First-principles data

## polar orthorhombic (Pca21) ZrO2 with Mg on 6.25% of the cation sites and compensating vacancies on 3.12% of the O sites, (001) film at 0% biaxial strain, one quasi-random Zr30Mg2O62 cell, uniform polarization reversal with oxygen crossing the cation planes, through Pbcm
r2SCAN meta-GGA results
remark: not checked against measurements; the polar phase is strongly distorted; includes an atom's hop to another site
energy barrier for polarization reversal: 143.5 meV per formula unit
ΔE(reversed − initial), same dopant site occupancy: 20.6 meV per formula unit
half of the polarisation reversal 2P_s along the c-axis: 72.8 μC cm⁻²

## wurtzite ZnO with 25% Mn on the cation sublattice, 0 GPa, one Zn36Mn12O48 quasirandom supercell, spatially uniform +P to −P switching through P6_3/mmc
HSE06 on r²SCAN+rVV10 geometries results
remark: not checked against measurements; an electronic state is unsure; a structure has almost no gap, so the k-mesh may be too coarse
energy barrier for polarization reversal: 101.9 meV per formula unit